At the r²SCAN level, rhombohedral Hf3MoN6WZr in R3, No. 146 (-1.2% biaxial strain in the (0001) plane) shows a density of states within about 0.4 eV of the Fermi level of 0.372 states/eV per atom, an energy relative to the unstrained cell of 5.372 meV/atom and a mean in-plane stress, positive in tension of -6.532 GPa. According to GLLB-SC, hexagonal CF5Y3 in P-62m, No. 189 (at 2 GPa) (remark: doubtful) has a hole mass (harmonic mean over directions) of 0.779 m_e. According to PBEsol, a sheet of GaSbSe3 has a formation energy of -0.3 eV per atom. According to r²SCAN, orthorhombic AlBN2 in Pmc21, No. 26 (+1% uniaxial strain along [100]) has an energy relative to the unstrained cell of 1.028 meV/atom and a uniaxial stress, positive in tension of 4.617 GPa.